Computed values

Within r²SCAN, ZrAuZn<sub>11</sub> [C2/m] is found to have an electronic density of states at the Fermi level N(E<sub>F</sub>) of 0.21 per eV per atom. Within r²SCAN, La<sub>4</sub>CoInTe [Cmcm] is found to have an electronic density of states at the Fermi level N(E<sub>F</sub>) of 0.69 per eV per atom. Within r²SCAN, Zr<sub>2</sub>InC MAX phase is found to have an electronic density of states at the Fermi level N(E<sub>F</sub>) of 0.26 per eV per atom. Within r²SCAN, CrRh5Pt6 [Immm] is found to have an electronic density of states at the Fermi level N(E<sub>F</sub>) of 1.29 per eV per atom. YRhSn<sub>3</sub> [I4mm] was studied in r²SCAN, where its electronic density of states at the Fermi level N(E<sub>F</sub>) equals 0.31 per eV per atom. Ta<sub>2</sub>Cr<sub>4</sub>Al<sub>3</sub>C<sub>3</sub> [C2/c] was studied in r²SCAN, where its electronic density of states at the Fermi level N(E<sub>F</sub>) equals 0.27 per eV per atom. Within r²SCAN, LaPd<sub>4</sub>CuGa<sub>2</sub> [R-3m] is found to have an electronic density of states at the Fermi level N(E<sub>F</sub>) of 0.40 per eV per atom. CaInGa<sub>3</sub> [Pmn2<sub>1</sub>] was studied in r²SCAN, where its electronic density of states at the Fermi level N(E<sub>F</sub>) equals 0.19 per eV per atom. Within r²SCAN, Sr<sub>3</sub>Ag<sub>4</sub>Sn<sub>2</sub> [C2/m] is found to have an electronic density of states at the Fermi level N(E<sub>F</sub>) of 0.59 per eV per atom. Sr<sub>2</sub>Pt<sub>2</sub>Zn [Immm] was studied in r²SCAN, where its electronic density of states at the Fermi level N(E<sub>F</sub>) equals 0.43 per eV per atom. Within r²SCAN, Ti<sub>4</sub>Sb<sub>2</sub>N [Pbam] is found to have an electronic density of states at the Fermi level N(E<sub>F</sub>) of 0.63 per eV per atom. Within r²SCAN, Y<sub>2</sub>RuIrIn [Imm2] is found to have an electronic density of states at the Fermi level N(E<sub>F</sub>) of 0.49 per eV per atom.